Calculated properties

formula  system  functional  remark  result
tetragonal (P42/nmc) phase of Hf₀.₅Zr₀.₅O₂ doped with Al on 6.25% of cation sites, with 1.56% of the O sites vacant for charge compensation  in-plane cell vectors of the polar phase's (111) plane scaled by +2% biaxial strain, own orientation of lowest energy, one special quasi-random Hf₁₅Zr₁₅Al₂O₆₃ cell  r2SCAN+rVV10  the tetragonal cell is distorted, and is tetragonal only on average  average dynamical charge of Al, Born (transverse) 3.19 e; average dynamical charge of Hf, Born (transverse) 5.16 e; average dynamical charge of Zr, Born (transverse) 5.32 e; average dynamical charge of O, Born (transverse) -2.60 e
In-substituted wurtzite AlN (16.7% cation-site substitution)  (0001) film, εxx = εyy = +1%, single SQS cell (Al₄₀In₈N₄₈)  r2SCAN+rVV10  -  mean in-plane Born effective charge of Al (plane normal to c) 2.56 e; average cc component of the Born effective charge tensor of Al 2.70 e; mean in-plane Born effective charge of In (plane normal to c) 2.65 e; average cc component of the Born effective charge tensor of In 2.91 e; mean in-plane Born effective charge of N (plane normal to c) -2.58 e; average cc component of the Born effective charge tensor of N -2.73 e
tetragonal (P42/nmc) HfO2 with Al on 6.25% of the cation sites and compensating vacancies on 1.56% of the O sites  clamped to the polar phase's (111) plane at 0% biaxial strain, in its own lowest orientation, one quasi-random Hf30Al2O63 cell  r2SCAN+rVV10  the tetragonal cell is distorted, and is tetragonal only on average  average dynamical charge of Al, Born (transverse) 3.09 e; average dynamical charge of Hf, Born (transverse) 5.17 e; average dynamical charge of O, Born (transverse) -2.56 e
Mg and Si co-doped wurtzite AlN (8.33% and 8.33% of cation sites, respectively)  (0001) film, εxx = εyy = +2%, single SQS cell (Al₄₀Mg₄Si₄N₄₈)  r2SCAN+rVV10  -  mean in-plane Born effective charge of Al (plane normal to c) 2.55 e; average cc component of the Born effective charge tensor of Al 2.72 e; mean in-plane Born effective charge of Mg (plane normal to c) 1.81 e; average cc component of the Born effective charge tensor of Mg 1.98 e; mean in-plane Born effective charge of Si (plane normal to c) 3.09 e; average cc component of the Born effective charge tensor of Si 3.24 e
Y-substituted wurtzite Al₀.₆₇Sc₀.₃₃N (16.7% cation-site substitution)  (0001) film, εxx = εyy = 0%, single SQS cell (Al₂₄Sc₁₆Y₈N₄₈)  r2SCAN+rVV10  -  mean in-plane Born effective charge of Al (plane normal to c) 2.69 e; average cc component of the Born effective charge tensor of Al 2.72 e; mean in-plane Born effective charge of Sc (plane normal to c) 3.02 e; average cc component of the Born effective charge tensor of Sc 3.31 e; mean in-plane Born effective charge of Y (plane normal to c) 3.22 e; average cc component of the Born effective charge tensor of Y 3.41 e
monoclinic (P21/c) Hf₀.₅Zr₀.₅O₂ with Al on 6.25% and Y on 6.25% of cation sites and compensating vacancies on 3.12% of O sites  zero stress, one Hf₁₄Zr₁₄Al₂Y₂O₆₂ special quasirandom structure (SQS)  r2SCAN+rVV10  -  average dynamical charge of Al, Born (transverse) 3.30 e; average dynamical charge of Hf, Born (transverse) 5.10 e; average dynamical charge of Zr, Born (transverse) 5.16 e; average dynamical charge of Y, Born (transverse) 3.91 e; average dynamical charge of O, Born (transverse) -2.55 e
Al-doped monoclinic ZrO₂ (P21/c) with Al on 6.25% of cation sites and charge-compensating vacancies on 1.56% of O sites  in-plane cell vectors of the polar phase's (001) plane scaled by +1% biaxial strain, own orientation of lowest energy, one special quasi-random Zr₃₀Al₂O₆₃ cell  r2SCAN+rVV10  -  average dynamical charge of Al, Born (transverse) 3.34 e; average dynamical charge of Zr, Born (transverse) 5.25 e; average dynamical charge of O, Born (transverse) -2.60 e
Gd-substituted wurtzite AlN (16.7% cation-site substitution)  (0001) film, εxx = εyy = -2%, single SQS cell (Al₄₀Gd₈N₄₈)  r2SCAN+rVV10  -  mean in-plane Born effective charge of Al (plane normal to c) 2.58 e; average cc component of the Born effective charge tensor of Al 2.70 e; mean in-plane Born effective charge of Gd (plane normal to c) 3.26 e; average cc component of the Born effective charge tensor of Gd 3.39 e; mean in-plane Born effective charge of N (plane normal to c) -2.70 e; average cc component of the Born effective charge tensor of N -2.81 e
Y-substituted wurtzite Al₀.₇₅Sc₀.₂₅N (12.5% cation-site substitution)  zero stress, one Al₃₀Sc₁₂Y₆N₄₈ special quasirandom structure (SQS)  r2SCAN+rVV10  -  mean in-plane Born effective charge of Al (plane normal to c) 2.64 e; average cc component of the Born effective charge tensor of Al 2.76 e; mean in-plane Born effective charge of Y (plane normal to c) 3.17 e; average cc component of the Born effective charge tensor of Y 3.41 e; mean in-plane Born effective charge of Sc (plane normal to c) 3.02 e; average cc component of the Born effective charge tensor of Sc 3.31 e
monoclinic (P21/c) HfO2 with Al on 6.25% of the cation sites, Ti on 3.12% of the cation sites and compensating vacancies on 1.56% of the O sites  stress-free, one quasi-random Hf29Al2TiO63 cell  r2SCAN+rVV10  -  average dynamical charge of Al, Born (transverse) 3.30 e; average dynamical charge of Hf, Born (transverse) 5.10 e; average dynamical charge of Ti, Born (transverse) 5.11 e; average dynamical charge of O, Born (transverse) -2.53 e
wurtzite-type Al₀.₆₇Sc₀.₃₃N doped with titanium on 8.33% of the cation sites and carbon on 8.33% of the anion sites  zero stress, one Al₂₈Sc₁₆Ti₄C₄N₄₄ special quasirandom structure (SQS)  r2SCAN+rVV10  -  mean in-plane Born effective charge of Al (plane normal to c) 2.71 e; average cc component of the Born effective charge tensor of Al 2.81 e; mean in-plane Born effective charge of Sc (plane normal to c) 3.06 e; average cc component of the Born effective charge tensor of Sc 3.36 e; mean in-plane Born effective charge of Ti (plane normal to c) 3.19 e; average cc component of the Born effective charge tensor of Ti 3.52 e
wurtzite-type Al₀.₆₇Sc₀.₃₃N doped with zinc on 4.17% of the cation sites and oxygen on 4.17% of the anion sites  zero stress, one Al₃₀Sc₁₆Zn₂N₄₆O₂ special quasirandom structure (SQS)  r2SCAN+rVV10  -  mean in-plane Born effective charge of Al (plane normal to c) 2.64 e; average cc component of the Born effective charge tensor of Al 2.76 e; mean in-plane Born effective charge of Sc (plane normal to c) 3.01 e; average cc component of the Born effective charge tensor of Sc 3.34 e; mean in-plane Born effective charge of Zn (plane normal to c) 1.86 e; average cc component of the Born effective charge tensor of Zn 1.96 e
Mg and Hf co-doped wurtzite AlN (8.33% and 8.33% of cation sites, respectively)  (0001) film, εxx = εyy = -3%, single SQS cell (Al₄₀Mg₄Hf₄N₄₈)  r2SCAN+rVV10  -  mean in-plane Born effective charge of Al (plane normal to c) 2.55 e; average cc component of the Born effective charge tensor of Al 2.69 e; mean in-plane Born effective charge of Mg (plane normal to c) 1.83 e; average cc component of the Born effective charge tensor of Mg 2.02 e; mean in-plane Born effective charge of Hf (plane normal to c) 3.58 e; average cc component of the Born effective charge tensor of Hf 3.88 e
wurtzite AlN with Gd on 33.3% of the cation sites  stress-free, one quasi-random Al32Gd16N48 cell  r2SCAN+rVV10  -  mean in-plane Born effective charge of Al (plane normal to c) 2.64 e; average cc component of the Born effective charge tensor of Al 2.74 e; mean in-plane Born effective charge of Gd (plane normal to c) 3.21 e; average cc component of the Born effective charge tensor of Gd 3.37 e; mean in-plane Born effective charge of N (plane normal to c) -2.83 e; average cc component of the Born effective charge tensor of N -2.95 e
wurtzite-type Al₀.₆₇Sc₀.₃₃N containing Ge at 18.8% of cation sites and charge-balancing cation vacancies at 6.25% of cation sites  zero stress, one Al₂₀Sc₁₆Ge₉N₄₈ special quasirandom structure (SQS)  r2SCAN+rVV10  -  mean in-plane Born effective charge of Al (plane normal to c) 2.70 e; average cc component of the Born effective charge tensor of Al 2.72 e; mean in-plane Born effective charge of Sc (plane normal to c) 3.07 e; average cc component of the Born effective charge tensor of Sc 3.39 e; mean in-plane Born effective charge of Ge (plane normal to c) 3.19 e; average cc component of the Born effective charge tensor of Ge 3.44 e
Ca and Zr co-doped wurtzite AlN (4.17% and 4.17% of cation sites, respectively)  zero stress, one Al₄₄Ca₂Zr₂N₄₈ special quasirandom structure (SQS)  r2SCAN+rVV10  -  mean in-plane Born effective charge of Al (plane normal to c) 2.56 e; average cc component of the Born effective charge tensor of Al 2.71 e; mean in-plane Born effective charge of Ca (plane normal to c) 2.17 e; average cc component of the Born effective charge tensor of Ca 2.21 e; mean in-plane Born effective charge of Zr (plane normal to c) 3.73 e; average cc component of the Born effective charge tensor of Zr 4.19 e
Ca and Ti co-doped wurtzite AlN (8.33% and 8.33% of cation sites, respectively)  (0001) film, εxx = εyy = +1%, single SQS cell (Al₄₀Ca₄Ti₄N₄₈)  r2SCAN+rVV10  -  mean in-plane Born effective charge of Al (plane normal to c) 2.59 e; average cc component of the Born effective charge tensor of Al 2.75 e; mean in-plane Born effective charge of Ca (plane normal to c) 2.15 e; average cc component of the Born effective charge tensor of Ca 2.38 e; mean in-plane Born effective charge of Ti (plane normal to c) 3.45 e; average cc component of the Born effective charge tensor of Ti 3.92 e
La-substituted wurtzite AlN (8.33% cation-site substitution)  (0001) film, εxx = εyy = +3%, single SQS cell (Al₄₄La₄N₄₈)  r2SCAN+rVV10  -  mean in-plane Born effective charge of Al (plane normal to c) 2.58 e; average cc component of the Born effective charge tensor of Al 2.75 e; mean in-plane Born effective charge of La (plane normal to c) 3.78 e; average cc component of the Born effective charge tensor of La 3.86 e; mean in-plane Born effective charge of N (plane normal to c) -2.68 e; average cc component of the Born effective charge tensor of N -2.84 e
Zn and Hf co-doped wurtzite Al₀.₇₅Sc₀.₂₅N (4.17% and 4.17% of cation sites, respectively)  zero stress, one Al₃₂Sc₁₂Hf₂Zn₂N₄₈ special quasirandom structure (SQS)  r2SCAN+rVV10  -  mean in-plane Born effective charge of Al (plane normal to c) 2.63 e; average cc component of the Born effective charge tensor of Al 2.76 e; mean in-plane Born effective charge of Hf (plane normal to c) 3.60 e; average cc component of the Born effective charge tensor of Hf 4.09 e; mean in-plane Born effective charge of Sc (plane normal to c) 3.02 e; average cc component of the Born effective charge tensor of Sc 3.28 e
Zn and Zr co-doped wurtzite AlN (25% and 25% of cation sites, respectively)  zero stress, one Al₂₄Zn₁₂Zr₁₂N₄₈ special quasirandom structure (SQS)  r2SCAN+rVV10  -  mean in-plane Born effective charge of Al (plane normal to c) 2.70 e; average cc component of the Born effective charge tensor of Al 2.81 e; mean in-plane Born effective charge of Zn (plane normal to c) 1.89 e; average cc component of the Born effective charge tensor of Zn 1.99 e; mean in-plane Born effective charge of Zr (plane normal to c) 3.95 e; average cc component of the Born effective charge tensor of Zr 4.42 e
wurtzite Al0.67Sc0.33N with Mg on 8.33% of the cation sites and Ti on 8.33% of the cation sites  stress-free, one quasi-random Al24Sc16Ti4Mg4N48 cell  r2SCAN+rVV10  -  mean in-plane Born effective charge of Al (plane normal to c) 2.70 e; average cc component of the Born effective charge tensor of Al 2.80 e; mean in-plane Born effective charge of Sc (plane normal to c) 3.02 e; average cc component of the Born effective charge tensor of Sc 3.33 e; mean in-plane Born effective charge of Ti (plane normal to c) 3.56 e; average cc component of the Born effective charge tensor of Ti 4.03 e
P42/nmc-phase HfO₂ with 6.25% Al and 6.25% Y cation substitution, compensated by vacancies on 3.12% of the O sites  zero stress, one Hf₂₈Al₂Y₂O₆₂ special quasirandom structure (SQS)  r2SCAN+rVV10  the tetragonal cell is distorted, and is tetragonal only on average  average dynamical charge of Al, Born (transverse) 3.13 e; average dynamical charge of Hf, Born (transverse) 5.15 e; average dynamical charge of Y, Born (transverse) 3.95 e; average dynamical charge of O, Born (transverse) -2.55 e
Y-substituted wurtzite Al₀.₈₃Sc₀.₁₇N (12.5% cation-site substitution)  zero stress, one Al₃₄Sc₈Y₆N₄₈ special quasirandom structure (SQS)  r2SCAN+rVV10  -  mean in-plane Born effective charge of Al (plane normal to c) 2.61 e; average cc component of the Born effective charge tensor of Al 2.74 e; mean in-plane Born effective charge of Y (plane normal to c) 3.11 e; average cc component of the Born effective charge tensor of Y 3.38 e; mean in-plane Born effective charge of Sc (plane normal to c) 3.04 e; average cc component of the Born effective charge tensor of Sc 3.29 e
Al-doped monoclinic Hf₀.₇₅Zr₀.₂₅O₂ (P21/c) with Al on 12.5% of cation sites and charge-compensating vacancies on 3.12% of O sites  zero stress, one Hf₂₁Zr₇Al₄O₆₂ special quasirandom structure (SQS)  r2SCAN+rVV10  -  average dynamical charge of Al, Born (transverse) 3.29 e; average dynamical charge of Hf, Born (transverse) 5.05 e; average dynamical charge of Zr, Born (transverse) 5.09 e; average dynamical charge of O, Born (transverse) -2.50 e